DFT results

Calculations on Cd<sub>2</sub>Mg<sub>4</sub>TeSe<sub>5</sub> (#1) (uniaxial strain ∥ [001]: -2%) with GGA-PBEsol yield a lattice parameter a of 7.393 Å, a b of 7.470 Å, a unit-cell edge length c of 7.281 Å, a mass density of 4.225 g cm⁻³, an average nearest-neighbor distance of 2.589 Å and a minimum first-shell coordination distance d<sub>min</sub> of Mg of 2.551 Å.